[r²SCAN] a-InGaZnO4, O atom (bonded to 2 Ga and 1 Zn; 2.45 Å from the defect) at an O vacancy holding one H (charge +1; as H on metal; the missing O was bonded to 2 Ga and 2 Zn; nearest metals Zn at 1.7 Å, Ga at 1.7 Å, Ga at 2.3 Å, Zn at 2.6 Å and Zn at 3.6 Å) (remark: not checked against measurements; a learned potential made the glass; without the cell's charged background, about 0.2 eV higher per unit of positive charge; with the core hole its sign may differ): initial-state O 1s core-level shift (CLS) from the mean O binding energy in the defect-free film = 0.14 eV, initial-state O 1s core-level binding energy shift relative to the same atom in the defect-free structure = 0.23 eV